First-principles data

Within r2SCAN, ScCu2Zn2 (P21/m) is found to have a colour CIELAB (L*) of 80, a colour CIELAB (a*) of 0.00, a colour CIELAB (b*) of 5 and a colour CIELAB (C*) of 5. TaAl7 (Fm-3m) was studied in r2SCAN, where its colour CIELAB (L*) equals 86, its colour CIELAB (a*) equals 4, its colour CIELAB (b*) equals 5 and its colour CIELAB (C*) equals 7. Within r2SCAN, Mg6Pd5Zn (Immm, orthorhombic) is found to have a colour CIELAB (L*) of 85, a colour CIELAB (a*) of 5, a colour CIELAB (b*) of 8 and a colour CIELAB (C*) of 10. La2Pd3P4 (P-4m2) was studied in r2SCAN, where its colour CIELAB (L*) equals 69, its colour CIELAB (a*) equals -1, its colour CIELAB (b*) equals -3 and its colour CIELAB (C*) equals 4. Within r2SCAN, Sc2WRu3 (Cmmm) is found to have a colour CIELAB (L*) of 80, a colour CIELAB (a*) of 0.00, a colour CIELAB (b*) of 1 and a colour CIELAB (C*) of 1. Within r2SCAN, orthorhombic GeNi2 is found to have a colour CIELAB (L*) of 77, a colour CIELAB (a*) of -2, a colour CIELAB (b*) of 7 and a colour CIELAB (C*) of 7. Ir2SrZn3 (P6/mmm, hexagonal) was studied in r2SCAN, where its colour CIELAB (L*) equals 79, its colour CIELAB (a*) equals 4, its colour CIELAB (b*) equals 11 and its colour CIELAB (C*) equals 12. Al2Au8Zn (C2/m, monoclinic) was studied in r2SCAN, where its colour CIELAB (L*) equals 88, its colour CIELAB (a*) equals 0.00, its colour CIELAB (b*) equals 1 and its colour CIELAB (C*) equals 1. Within r2SCAN, MgRhZnZr (F-43m, cubic) is found to have a colour CIELAB (L*) of 75, a colour CIELAB (a*) of -3, a colour CIELAB (b*) of -6 and a colour CIELAB (C*) of 7. InPd5 (C2/m, monoclinic) was studied in r2SCAN, where its colour CIELAB (L*) equals 82, its colour CIELAB (a*) equals 1, its colour CIELAB (b*) equals 4 and its colour CIELAB (C*) equals 4. Within r2SCAN, CaZn13 (Fm-3c) is found to have a colour CIELAB (L*) of 87, a colour CIELAB (a*) of 1, a colour CIELAB (b*) of -1 and a colour CIELAB (C*) of 1. CaAu2Sn (P63/mmc) was studied in r2SCAN, where its colour CIELAB (L*) equals 78, its colour CIELAB (a*) equals 5, its colour CIELAB (b*) equals 6 and its colour CIELAB (C*) equals 8. IrLa4PS2 (P2/m, monoclinic) was studied in r²SCAN+rVV10, where its colour CIELAB (L*) equals 63, its colour CIELAB (a*) equals -4, its colour CIELAB (b*) equals -5 and its colour CIELAB (C*) equals 7. Within r2SCAN, Ge3Ti2Zr3 (P63/mcm, hexagonal) is found to have a colour CIELAB (L*) of 78, a colour CIELAB (a*) of -3, a colour CIELAB (b*) of 5 and a colour CIELAB (C*) of 6. Within r2SCAN, As3Ca3Ir2 (Cmcm, orthorhombic) is found to have a colour CIELAB (L*) of 70, a colour CIELAB (a*) of -2, a colour CIELAB (b*) of 6 and a colour CIELAB (C*) of 6. Within r2SCAN, HT-GePtTi (Pnma, orthorhombic) is found to have a colour CIELAB (L*) of 77, a colour CIELAB (a*) of 0.00, a colour CIELAB (b*) of 3 and a colour CIELAB (C*) of 3. CuRuZn2 (Fm-3m, cubic) was studied in r2SCAN, where its colour CIELAB (L*) equals 75, its colour CIELAB (a*) equals 3, its colour CIELAB (b*) equals 2 and its colour CIELAB (C*) equals 3. Within r2SCAN, CoInY2 (P4/mmm, tetragonal) is found to have a colour CIELAB (L*) of 74, a colour CIELAB (a*) of -1, a colour CIELAB (b*) of -5 and a colour CIELAB (C*) of 5. HfPd5 (C2/m, monoclinic) was studied in r2SCAN, where its colour CIELAB (L*) equals 79, its colour CIELAB (a*) equals 1, its colour CIELAB (b*) equals -2 and its colour CIELAB (C*) equals 2. CuGaHg2Se4 (I-4, tetragonal) was studied in r²SCAN+rVV10, where its colour CIELAB (L*) equals 63, its colour CIELAB (a*) equals 2, its colour CIELAB (b*) equals 6 and its colour CIELAB (C*) equals 6. AlIr2Mg4Si (P-6m2, hexagonal) was studied in r2SCAN, where its colour CIELAB (L*) equals 74, its colour CIELAB (a*) equals 0.00, its colour CIELAB (b*) equals -5 and its colour CIELAB (C*) equals 5. Al4FeNi2 (R-3m, rhombohedral) was studied in r2SCAN, where its colour CIELAB (L*) equals 77, its colour CIELAB (a*) equals 0.00, its colour CIELAB (b*) equals 13 and its colour CIELAB (C*) equals 13. Within r2SCAN, LaCuGa2Al (I-4m2) is found to have a colour CIELAB (L*) of 79, a colour CIELAB (a*) of -2, a colour CIELAB (b*) of 2 and a colour CIELAB (C*) of 3. Al2CrIr (Fm-3m, cubic) was studied in r2SCAN, where its colour CIELAB (L*) equals 68, its colour CIELAB (a*) equals 2, its colour CIELAB (b*) equals 0.00 and its colour CIELAB (C*) equals 2. Within r2SCAN, AlIr2Zr (I4/mmm, tetragonal) is found to have a colour CIELAB (L*) of 75, a colour CIELAB (a*) of 3, a colour CIELAB (b*) of -2 and a colour CIELAB (C*) of 3. Within r²SCAN+rVV10, La4SrTe8Y3 (R-3m, rhombohedral) is found to have a colour CIELAB (L*) of 47, a colour CIELAB (a*) of 23, a colour CIELAB (b*) of 7 and a colour CIELAB (C*) of 24. Within r2SCAN, Hf4Ni3Pt (Pmm2, orthorhombic) is found to have a colour CIELAB (L*) of 77, a colour CIELAB (a*) of 1, a colour CIELAB (b*) of 2 and a colour CIELAB (C*) of 2. Within r2SCAN, IrTa3V8 (R3m, rhombohedral) is found to have a colour CIELAB (L*) of 83, a colour CIELAB (a*) of -1, a colour CIELAB (b*) of 3 and a colour CIELAB (C*) of 4. Within r2SCAN, CaMgSr (P4/nmm, tetragonal) is found to have a colour CIELAB (L*) of 91, a colour CIELAB (a*) of -3, a colour CIELAB (b*) of 7 and a colour CIELAB (C*) of 7. Within r2SCAN, AlPd3Zn2Zr3 (Amm2, orthorhombic) is found to have a colour CIELAB (L*) of 81, a colour CIELAB (a*) of -1, a colour CIELAB (b*) of 5 and a colour CIELAB (C*) of 5. Within r2SCAN, Ag2AlLa8 (C2/m, monoclinic) is found to have a colour CIELAB (L*) of 85, a colour CIELAB (a*) of -1, a colour CIELAB (b*) of 4 and a colour CIELAB (C*) of 4. CoSi3Y2 (P6/mmm, hexagonal) was studied in r2SCAN, where its colour CIELAB (L*) equals 72, its colour CIELAB (a*) equals 1, its colour CIELAB (b*) equals 0.00 and its colour CIELAB (C*) equals 1.